Simulation summary

[BEEF-vdW] GeSi11C2 (space group R3m): mean density of states in a window of roughly ±0.4 eV centred on EF = 0.075 states/eV per atom
[GAM] IrPtGe2 (space group P2_1/m): mean density of states in a window of roughly ±0.4 eV centred on EF = 0.208 states/eV per atom
[HSE06] LuAg4 (space group C2/m), neutral lutetium on the silver site, 30-atom simulation cell: mean density of states in a window of roughly ±0.4 eV centred on EF = 0.256 states/eV per atom
[PBEsol] TaNb2Mo7W (space group Cm): mean density of states in a window of roughly ±0.4 eV centred on EF = 0.522 states/eV per atom, mixing enthalpy with respect to C2/m TaNb2W8 and C2/m TaNb2Mo8 = -0.762 meV/atom
[r2SCAN+D3(BJ)] Ba3CaSn2O9 (space group P-3m1), neutral Ba vacancy (site 1 of 2), 30-atom cell: mean density of states in a window of roughly ±0.4 eV centred on EF = 0.943 states/eV per atom
[optB86b-vdW] TiSn2PtS8 (space group P2/m), neutral hydrogen at an interstitial site, 24-atom simulation cell: mean density of states in a window of roughly ±0.4 eV centred on EF = 0.149 states/eV per atom
[r2SCAN+rVV10] TiMo3Se2Te6 (space group P3m1): mean density of states in a window of roughly ±0.4 eV centred on EF = 0.237 states/eV per atom
[LDA] ZrTa4C3 (space group P6_3/mmc), germanium substituting for carbon (site 1 of 2), with 16.7% germanium: mean density of states in a window of roughly ±0.4 eV centred on EF = 0.615 states/eV per atom
[HSE06] Ta2Ru3IrAl2 (space group P4mm), neutral Ta vacancy (8-fold site), 32-atom cell: mean density of states in a window of roughly ±0.4 eV centred on EF = 0.274 states/eV per atom
[OFR2] HfSb2 (space group P4/nmm) (remark: doubtful): mean density of states in a window of roughly ±0.4 eV centred on EF = 0.343 states/eV per atom
[HSE06] pyrochlore Y2Ir2O7, chlorine substituting for oxygen (next to 2 Ir), 1-in-28 replacement: mean density of states in a window of roughly ±0.4 eV centred on EF = 0.279 states/eV per atom
[r2SCAN+D3(BJ)+SOC] Ru3Ir2 (space group P-6m2), gold substituting for iridium (site 1 of 2), with 25% gold: mean density of states in a window of roughly ±0.4 eV centred on EF = 0.907 states/eV per atom
[r²SCAN] Y4Ga3Au (space group Cm): mean density of states in a window of roughly ±0.4 eV centred on EF = 0.790 states/eV per atom, Voigt–Reuss–Hill shear modulus = 36.82 GPa, E_Hill = 94.87 GPa, highest Gamma-point phonon wavenumber of the calculated cell = 199.9 cm⁻¹, VRH Poisson's ratio = 0.288, longitudinal sound velocity vl (polycrystalline) = 4.334 km s⁻¹
[HSE06] Pd9Al2Bi (space group P4/mmm), Ag substituting for Pd (site 1 of 4), 1 in 36: mean density of states in a window of roughly ±0.4 eV centred on EF = 0.376 states/eV per atom
[r2SCAN+D3(BJ)-ATM+SOC] MgScSe2 (space group P-3m1), nitrogen substituting for selenium (next to 3 Mg and 3 Sc), 1-in-18 replacement: mean density of states in a window of roughly ±0.4 eV centred on EF = 0.313 states/eV per atom
[HSE06] Zr3CoAl3Sn2 (space group P31m): mean density of states in a window of roughly ±0.4 eV centred on EF = 0.282 states/eV per atom, DOS spin polarization near EF = -6.50 %, largest on-site spin moment = 1.477 Bohr magnetons